First-principles data

We ran HSE06+D3 on H$_2$S$_3$SeY$_2$ (Pm) and found that its density is 3.274 g/cm³, its mean distance to the nearest neighbour is 2.047 Å, its lattice constant a is 5.497 Å, its lattice constant b is 4.055 Å, its lattice constant c is 8.078 Å and its β of the conventional cell is 90.43 °.